DFT results

Crystal, Space group, Case, Functional, Remark, Result
Sb2S2Se, C2/m, "neutral Se vacancy, 30-atom cell, from the pure elements", HSE06+D3(BJ), doubtful: it includes the strain energy of another functional's geometry, energy of formation 1.86 eV
T′-lanthanum cuprate, -, "vanadium atom occupying a Cu lattice site, 1 in 5", r2SCAN, -, "near-Fermi-level density of states (DOS, window half-width ≈ 0.4 eV) 0.102 states/eV per atom; spin polarization around the Fermi energy 8.48 %; net spin magnetization integrated over the cell 0.992 μ_B; maximum spin magnetic moment on a single atom 0.679 μ_B"
SrNi2Si2N, I4/mmm, -, PET-OMat-S (machine-learned potential), -, E_form -0.77 eV per atom
(11-20)-oriented rhombohedral CoIr2Ru2 surface, #160, 9.3 Å film, r2SCAN, doubtful, electron work function 4.67 eV
(110)-oriented monoclinic Se4Sn3 surface, #12, 11.5 Å film, HSE06, doubtful: it includes the strain energy of another functional's geometry, E_surf 0.11 J m-2
cubic AuCu4Hf, #216, "neutral Cu vacancy, 24-atom cell", HSE06, -, "near-Fermi-level density of states (DOS, window half-width ≈ 0.4 eV) 0.316 states/eV per atom"
trigonal CoIn8, #157, "Pb atom occupying an In lattice site (next to 9 In), 1 in 24", LDA, doubtful: it includes the strain energy of another functional's geometry, ΔE_sub 0.14 eV
trigonal BiGe2InTe5, #156, "Si atom occupying an In lattice site, 1 in 4", HISS, -, "near-Fermi-level density of states (DOS, window half-width ≈ 0.4 eV) 0.147 states/eV per atom"
MnAl3, P42/mnm, -, PBEsol, -, transverse acoustic velocity vT in polycrystalline form 4.450 km s⁻¹; Debye characteristic temperature from elastic data 584.3 K
Sc2FeSi2, C2/m, -, r2SCAN, -, cell parameter a 9.840 Å; b lattice parameter 3.972 Å; c 9.390 Å
Ti3In, Pmmn, -, HSE06, -, calculated band gap 0.00 eV
Pt4SeS5Te2, P1, -, r2SCAN+D3(BJ), -, cell volume per atom 20.1 A^3/atom